DFT results

| Formula | Case | Functional | Remark | Result |
|---|---|---|---|---|
| reaction CoCp2* + O* → Co(Cp)* + cyclo[CH(O)CHCHCHCH]* on Co(0001) | - | rev-vdW-DF2 | this method missed its lab check; only an estimate, as no saddle converged | energy barrier measured from the isolated adsorbed reactants 1.18 eV |
| elementary step acac* + CH3OH* -> Hacac* + CH3O* on the Rh(100) surface | Hacac: acetylacetone (enol), acac: acetylacetonate | rev-vdW-DF2 | this method missed its lab check; close to its periodic image, so may depend on the cell's size; a lower minimum lies just before the saddle | energy barrier measured from the isolated adsorbed reactants 0.04 eV |
| elementary step Si2H6(ads) + Cl(ads) → SiH3SiH2(ads) + HCl(ads) on Si-terminated NbSi2(10-12) at a precoverage of 9.1 Cl nm⁻² | surface cell area 1.53 nm² | RPBE//rev-vdW-DF2 | the surface itself rearranges; the layer rearranges into a lower form than its reference; an adsorbed state may be short-lived; it may split as it lands; the layer rearranges into a higher form than its reference, and a lower one may exist; the layer has a lower arrangement that the search missed; the barrier may be too high, as the path starts above the reactants' lowest state; the search may have missed a lower arrangement of the layer; may include a further rebuilding of the surface | energy barrier measured from the isolated adsorbed reactants 2.93 eV |
| CH2CHCH* + O* → CH2CHC* + OH* on Pt(111) | - | rev-vdW-DF2 | this method missed its lab check | energy barrier measured from the isolated adsorbed reactants 1.35 eV |
| reaction of adsorbed AlCl2 with adsorbed CuCl to form adsorbed AlCl3 and an adsorbed copper atom on Al/Cu-terminated η2-CuAl(001), with cell axes ordered b < c < a | - | optB88-vdW//rev-vdW-DF2 | the same calculation in rev-vdW-DF2 missed its lab check; the saddle is only one stage's, and another may be higher; DFT didn't follow the whole path | energy barrier measured from the isolated adsorbed reactants 0.19 eV |
| reaction CuCl* + H* → Cu* + HCl* on Al/Cu-terminated θ-CuAl2(101) | - | optB88-vdW//rev-vdW-DF2 | the same calculation in rev-vdW-DF2 missed its lab check; the saddle is only one stage's, and another may be higher; DFT didn't follow the whole path | energy barrier measured from the isolated adsorbed reactants 1.61 eV |
| step WF6* + H* -> WF5* + HF* on Si-terminated tetragonal WSi2(112) at 7.2 H per nm² precoverage | surface cell area 1.24 nm² | RPBE//rev-vdW-DF2 | the layer rearranges into a higher form than its reference, and a lower one may exist; only an estimate, as no saddle converged | energy barrier measured from the isolated adsorbed reactants 2.08 eV |
| the reaction NiCl2* + Si* → NiCl* + SiCl* on Ni(111) | - | rev-vdW-DF2 | this method missed its lab check; the saddle is only one stage's, and another may be higher; a lower minimum lies just before the saddle; DFT didn't follow the whole path | energy barrier measured from the isolated adsorbed reactants 0.16 eV |
| the reaction Ru(acac)3* + H* → Ru(acac)2* + Hacac* on Ru(10-11) | Hacac: acetylacetone (enol), acac: acetylacetonate | r²SCAN+rVV10//rev-vdW-DF2 | the same calculation in rev-vdW-DF2 missed its lab check; close to its periodic image, so may depend on the cell's size; the saddle is only one stage's, and another may be higher; the barrier may be far too high, as the path may not begin at the reactant's lowest pose; DFT didn't follow the whole path | energy barrier measured from the isolated adsorbed reactants 1.73 eV |
| reaction Sc(Me-amd)3* + H* → Sc(Me-amd)2* + HMe-amd* on Al/Sc-terminated Al3Sc(111) precovered with 6.9 H per nm² | 2.03 nm² cell, HMe-amd: N,N'-dimethylacetamidine, Me-amd: N,N'-dimethylacetamidinate | RPBE//rev-vdW-DF2 | the search may have missed a lower arrangement of the layer; the barrier may be too low, as DFT didn't follow the whole path; a lower path may have been missed; only an estimate, as no saddle converged | energy barrier measured from the isolated adsorbed reactants 0.99 eV |
| the reaction NiCp2* + H* → Ni(Cp)* + CpH* on Ni/Si-terminated NiSi(111) precovered with 2.6 H per nm² | 1.54 nm² cell | RPBE//rev-vdW-DF2 | the layer rearranges into a higher form than its reference, and a lower one may exist; the path may rise further; the barrier may be too low, as DFT didn't follow the whole path; only an estimate, as no saddle converged | energy barrier measured from the isolated adsorbed reactants 0.95 eV |
| reaction Mo((CH3)3CN)2(N(CH3)2)2* + H* → Mo((CH3)3CN)2(N(CH3)2)* + HN(CH3)2* on Mo/Si-terminated tetragonal MoSi2(110) | - | RPBE//rev-vdW-DF2 | - | energy barrier measured from the isolated adsorbed reactants 0.80 eV |
| reaction Ir(EtCp)(chd)* + H* → Ir(chd)* + EtCpH* on Ir(211) precovered with 5.5 H per nm² | 1.82 nm² cell, EtCpH: 1-ethylcyclopentadiene, chd: 1,3-cyclohexadiene | RPBE//rev-vdW-DF2 | an adsorbate's ring lies on the surface, and has nearly left its metal | energy barrier measured from the isolated adsorbed reactants 1.02 eV |
| the reaction Zr(CH3O)(MeCp)2(CH3)* + H* → Zr(MeCp)2(CH3)* + CH3OH* on Si-terminated ZrSi2(021) (axes c < a < b) | - | r²SCAN+rVV10//rev-vdW-DF2 | the same calculation in rev-vdW-DF2 missed its lab check; only an estimate, as no saddle converged | energy barrier measured from the isolated adsorbed reactants 2.10 eV |
| Ta(CH3O)5(a) + H(a) → Ta(CH3O)4(a) + CH3OH(a) on an ε-TaN(10-11) slab terminated by N atoms | - | r²SCAN+rVV10//rev-vdW-DF2 | the same calculation in rev-vdW-DF2 missed its lab check; the saddle is only one stage's, and another may be higher; DFT didn't follow the whole path | energy barrier measured from the isolated adsorbed reactants 2.26 eV |
| NH3* + I* → NH2* + HI* on Mo(111) | - | rev-vdW-DF2 | this method missed its lab check; the barrier may be too low, as DFT didn't follow the whole path; the saddle is mainly another motion than the bond's breaking | energy barrier measured from the isolated adsorbed reactants 2.39 eV |
| surface reaction HI* + O* → OH* + I* on the Al-terminated Ni2Al3(10-11) surface | - | r²SCAN+rVV10//rev-vdW-DF2 | the same calculation in rev-vdW-DF2 missed its lab check | energy barrier measured from the isolated adsorbed reactants 0.11 eV |
| step in which adsorbed Hf(NH)I and adsorbed H react to give adsorbed Hf(NH) and adsorbed HI on Hf/N-terminated HfN(100) | - | optB88-vdW//rev-vdW-DF2 | the same calculation in rev-vdW-DF2 missed its lab check; freeing the products takes more than this barrier; probably too high; only an estimate, as no saddle converged; a reactant or product has no intact minimum | energy barrier measured from the isolated adsorbed reactants 3.35 eV |
| W(110) surface reaction step Zn(C2H5)2Cl(s) + WO2Cl(s) → WO2(C2H5)Cl(s) + Zn(C2H5)Cl(s), with (s) denoting an adsorbed surface species | - | rev-vdW-DF2 | this method missed its lab check; a bond is so stretched that an adsorbate may be little more than its pieces; the barrier may be far too high, as the path may not begin at the reactant's lowest pose; the path may not begin at the reactant's pose; only an estimate, as no saddle converged; a reactant or product has no intact minimum | energy barrier measured from the isolated adsorbed reactants 0.31 eV |
| step in which adsorbed TiCl2 and adsorbed H react to give adsorbed TiCl and adsorbed HCl on Si/Ti-terminated Ti5Si3(0001) | - | r²SCAN+rVV10//rev-vdW-DF2 | the same calculation in rev-vdW-DF2 missed its lab check; run without spin, with rev-vdW-DF2's change with spin added; the program warned about an electronic state; the path's real top is probably higher; probably too high; only an estimate, as no saddle converged | energy barrier measured from the isolated adsorbed reactants 3.90 eV |
| the reaction TiBr4* + H* → TiBr3* + HBr* on Al-terminated γ-TiAl(110) precovered with 8.8 H per nm² | 1.37 nm² cell | r²SCAN+rVV10//rev-vdW-DF2 | the same calculation in rev-vdW-DF2 missed its lab check on clean surfaces' barriers; the energy of spin polarization is rev-vdW-DF2's; the layer rearranges into a higher form than its reference, and a lower one may exist; the path's real top is probably higher; only an estimate, as no saddle converged; the slab's lower magnetic state isn't used | energy barrier measured from the isolated adsorbed reactants 2.81 eV |
| the reaction Ni(tmeda)Cl2* + Al(C2H5)3* → Ni(tmeda)Cl* + Al(C2H5)3Cl* on Al-terminated NiAl(100) | tmeda: tetramethylethylenediamine | rev-vdW-DF2 | this method missed its lab check; the barrier may be far too high, as the path may not begin at the reactant's lowest pose | energy barrier measured from the isolated adsorbed reactants 0.75 eV |
| step in which adsorbed RuH2 and adsorbed H react to give adsorbed RuH and adsorbed H2 on Al/Ru-terminated RuAl(110) | - | r²SCAN+rVV10//rev-vdW-DF2 | the same calculation in rev-vdW-DF2 missed its lab check; the energy of spin polarization is rev-vdW-DF2's; probably too high; only an estimate, as no saddle converged; the slab's lower magnetic state isn't used | energy barrier measured from the isolated adsorbed reactants 1.68 eV |
| elementary step SiH4(ads) + I(ads) → SiH3(ads) + HI(ads) on the Si-terminated (110) surface of Mo5Si3 | - | RPBE//rev-vdW-DF2 | the barrier may be too low, as DFT didn't follow the whole path; a much lower path may exist | energy barrier measured from the isolated adsorbed reactants 2.19 eV |
| surface reaction Zr(CH3)I3* + H* → ZrI3* + CH4* on D0₂₃-structured ZrAl3(110) terminated by Al | - | rev-vdW-DF2 | this method missed its lab check | energy barrier measured from the isolated adsorbed reactants 0.90 eV |
| the reaction SiH4* + Cl* → SiH3* + HCl* on Si-terminated MnP-type RhSi(011) (axes b < a < c) precovered with 8.8 Cl per nm² | 1.58 nm² cell | rev-vdW-DF2 | this method missed its lab check on clean surfaces' barriers; DFT didn't follow the whole path | energy barrier measured from the isolated adsorbed reactants 0.90 eV; reverse reaction barrier with respect to separately adsorbed products 1.36 eV |
| surface reaction TiBr4* + SiI3* → TiBr3* + SiBrI3* on the Si-terminated TiSi(210) surface (axes b < c < a) | - | r²SCAN+rVV10//rev-vdW-DF2 | the same calculation in rev-vdW-DF2 missed its lab check; an adsorbate has partly split; close to its periodic image, so may depend on the cell's size | energy barrier measured from the isolated adsorbed reactants 1.00 eV |
| the reaction MoCpN* + H* → MoN* + CpH* on Mo/N-terminated β-Mo2N(001) | - | r²SCAN+rVV10//rev-vdW-DF2 | the same calculation in rev-vdW-DF2 missed its lab check; only an estimate, as no saddle converged | energy barrier measured from the isolated adsorbed reactants 2.73 eV |
| elementary step MoBr4(ads) + Si(ads) → MoBr3(ads) + SiBr(ads) on Si-terminated Mo3Si(110) at a precoverage of 8.9 Si nm⁻² | surface cell area 1.35 nm² | rev-vdW-DF2 | this method missed its lab check on clean surfaces' barriers; an adsorbed state may be short-lived; only an estimate, as no saddle converged | energy barrier measured from the isolated adsorbed reactants 0.77 eV |
| reaction TiCpCl3* + Si* → TiCpCl2* + SiCl* on Si/Ti-terminated C54-TiSi2(131) (axes a < b < c) | - | rev-vdW-DF2 | this method missed its lab check; the barrier may be too low, as DFT didn't follow the whole path | energy barrier measured from the isolated adsorbed reactants 0.63 eV |
| reaction Si2H6* + F* → SiH3SiH2* + HF* on Ru/Si-terminated CsCl-type RuSi(110) precovered with 12.3 F per nm² | surface cell area 0.97 nm² | optB88-vdW//rev-vdW-DF2 | the same calculation in rev-vdW-DF2 missed its lab check on clean surfaces' barriers; the surface itself rearranges; the layer rearranges into a lower form than its reference; an adsorbed state may be short-lived; it may split as it lands; the layer has a lower arrangement that the search missed; may include a further rebuilding of the surface; only an estimate, as no saddle converged | energy barrier measured from the isolated adsorbed reactants 1.52 eV |